Computed values

indium phosphide (F-43m), iron on the indium sublattice at the In-core 90° Shockley partial dislocation, Burgers vector 1/6⟨112⟩, line along ⟨110⟩, glide plane (111), core structure: glide set, with the double-period reconstruction, one defect per 16.7 Å of line / DFT-r2SCAN / nearest-neighbour distance of Fe in the bulk, charge state -1 2.38 angstrom / Löwdin charge of Fe in the bulk, charge state -1 0.98 e / Hirshfeld moment on the Fe atom in the bulk crystal (q = -1) 3.34 μB